Computed values

magnesium cobalt oxide MgCo2O3 (P-3m1) | r²SCAN+U | E_f -1.83 eV per atom
SiP2O7 (C2/c) | r2SCAN | E_f -2.47 eV per atom
scandium gold silicide ScAuSi (P63/mmc) | r2SCAN | E_f -0.74 eV per atom
indium rhodium vanadium oxide InRhVO6 (P21) | r2SCAN | E_f -1.73 eV per atom
lanthanum bismuth oxide LaBiO2 (Cccm) | r2SCAN | E_f -2.53 eV per atom
beryllium indium oxide Be3In2O4 (P-421m) | r2SCAN | E_f -2.27 eV per atom
Ti-In-Sn compound TiIn2Sn (I4/mmm) | r2SCAN | E_f -0.05 eV per atom
copper iron rhodium oxide CuFeRh2O5 (P63/mmc) | r²SCAN+U | E_f -1.12 eV per atom